First-principles data

When TiPtSn(100) with a CuAl(001) overlayer, fit 2 is calculated with r²SCAN+rVV10, the closest atomic contact across the interface is 2.45 Å and the interface dipole Δ is 0.227 eV. We ran r²SCAN+rVV10 on Fm-3m Co2FeAl(110) on Pm-3m SrTiO3(110) and found that its closest atomic contact across the interface is 1.89 Å and its interface dipole Δ is 0.840 eV. We ran r²SCAN+rVV10 on BaGeO3(001) with a Pt(111) overlayer and found that its closest atomic contact across the interface is 2.14 Å and its interface dipole Δ is 2.61 eV. When P-4m2 AlInAs2(112) [zincblende (110)] on Fd-3m MgAl2O4(100), fit 4 is calculated with r²SCAN+rVV10, the closest atomic contact across the interface is 1.74 Å. We ran r²SCAN+rVV10 on Pm-3m VRh3(110) on P21/c La2Si2O7(011) and found that its closest atomic contact across the interface is 1.90 Å and its interface dipole Δ is 3.01 eV. When Al4C3(0001) with a TaRu(110) overlayer is calculated with r²SCAN+rVV10, the closest atomic contact across the interface is 2.29 Å and the interface dipole Δ is 1.71 eV. We ran r²SCAN+rVV10 on KH(100) with a Cu2GeTe3(010) overlayer and found that its closest atomic contact across the interface is 1.76 Å and its interface dipole Δ is 1.62 eV. When Ca3SnO(100) with a MoP(10-10) overlayer is calculated with r²SCAN+rVV10, the closest atomic contact across the interface is 2.91 Å and the interface dipole Δ is 3.33 eV. When Si(111) with a HoN(100) overlayer, fit 2 is calculated with r²SCAN+rVV10, the closest atomic contact across the interface is 1.80 Å. We ran r²SCAN+rVV10 on Al2Ge2O7(100) with a Nb(111) overlayer and found that its closest atomic contact across the interface is 1.92 Å and its interface dipole Δ is -1.53 eV. When Bi4Ge3O12(110) with a Pt2Si(101) overlayer, fit 2 is calculated with r²SCAN+rVV10, the closest atomic contact across the interface is 1.63 Å and the interface dipole Δ is -0.409 eV. When P63/mmc La(0001) on F-43m ZnS(110) is calculated with r²SCAN+rVV10, the closest atomic contact across the interface is 2.71 Å and the interface dipole Δ is -1.21 eV. We ran r²SCAN+rVV10 on Sr2Nb2O7(010) with an YSi(010) overlayer and found that its closest atomic contact across the interface is 2.15 Å and its interface dipole Δ is -1.07 eV. We ran r²SCAN+rVV10 on SiO2(100) (I-42d) with an InP(110) overlayer and found that its closest atomic contact across the interface is 1.68 Å. When YOF(0001) with a NbTe4(110) overlayer is calculated with r²SCAN+rVV10, the closest atomic contact across the interface is 3.15 Å and the interface dipole Δ is -0.106 eV. When P4/mbm Mo3B2(201) on P42/nmc HfO2(100) is calculated with r²SCAN+rVV10, the closest atomic contact across the interface is 2.09 Å and the interface dipole Δ is 2.06 eV. When CuGaS2(103) with a V2AlC(0001) overlayer, fit 2 is calculated with r²SCAN+rVV10, the closest atomic contact across the interface is 2.29 Å and the interface dipole Δ is -0.657 eV. We ran r²SCAN+rVV10 on CaO2(001) with a PrHg(110) overlayer and found that its closest atomic contact across the interface is 2.23 Å and its interface dipole Δ is 0.523 eV. We ran r²SCAN+rVV10 on BeO2H2(101) with a CuTe(001) overlayer and found that its closest atomic contact across the interface is 2.76 Å and its interface dipole Δ is 0.0719 eV. When Ca3PN(100) with an Ag(100) overlayer, fit 2 is calculated with r²SCAN+rVV10, the closest atomic contact across the interface is 2.55 Å and the interface dipole Δ is 1.15 eV. We ran r²SCAN+rVV10 on Al4CO4(010) with an Au(100) overlayer, fit 3 and found that its closest atomic contact across the interface is 2.27 Å and its interface dipole Δ is -0.591 eV. We ran r²SCAN+rVV10 on CaSc2O4(001) with a RuO2(110) overlayer and found that its closest atomic contact across the interface is 2.04 Å and its interface dipole Δ is 0.415 eV. When Mg2PN3(100) with a Mg(0001) overlayer is calculated with r²SCAN+rVV10, the closest atomic contact across the interface is 2.11 Å and the interface dipole Δ is 1.60 eV. We ran r²SCAN+rVV10 on Ca2Ta2O7(100) with a SrMoO4(001) overlayer and found that its closest atomic contact across the interface is 2.14 Å and its interface dipole Δ is 0.236 eV.